Calculated properties

According to DFT (r2SCAN), orthorhombic RuNi₅Sc₆ (Cmmm) has a reflectance at a wavelength of 450 nm of 39 %, a reflectance at a wavelength of 550 nm of 33 %, a reflectance at a wavelength of 633 nm of 41 % and a reflectance at a wavelength of 650 nm of 44 %.